Computed values

- Se2Si (space group P42/nmc, no. 137): r²SCAN+rVV10 net spin moment 0.00 μB per atom
- Co3RhSi2 (space group P21/m): r²SCAN net spin moment 0.47 μB per atom
- Hf6Zr2C (space group Fm-3m): r²SCAN net spin moment 0.00 μB per atom
- NbPdS3 (space group Pm): r²SCAN+rVV10 (remark: the magnetic order is undecided) net spin moment 0.03 μB per atom
- EuPtTe5Ti (space group Cmc21, no. 36): r²SCAN (remark: the magnetic order is undecided) net spin moment 0.88 μB per atom
- CO3SZn2 (space group Pna21, no. 33): r²SCAN+rVV10 net spin moment 0.00 μB per atom
- Cu2O5Ti (space group P-1, no. 2): r²SCAN net spin moment 0.00 μB per atom
- Fe16Nb15Sb16 (space group I-43m, no. 217): r²SCAN (remark: the magnetic order is undecided) net spin moment 0.00 μB per atom
- CsF4Pd (space group C2/c, no. 15): r²SCAN net spin moment 0.00 μB per atom
- Cl7IS (space group P1, no. 1): HSE06+D3 net spin moment 0.00 μB per atom
- NV3Zn2 (space group P4132, no. 213): r²SCAN net spin moment 0.00 μB per atom
- CaF2Se4Sn2 (space group R-3m, no. 166): r²SCAN net spin moment 0.00 μB per atom
- In3NiRh4 (space group Im-3m, no. 229): GGA-PBEsol (remark: the magnetic order is undecided) net spin moment 0.00 μB per atom
- In7Si (space group Fm-3m, no. 225): r²SCAN net spin moment 0.00 μB per atom
- Ga2Ni3Sb4 (space group I-42m, no. 121): r²SCAN+rVV10 net spin moment 0.00 μB per atom
- At4CsRb2Tl (space group R-3m, no. 166): r²SCAN+rVV10 net spin moment 0.00 μB per atom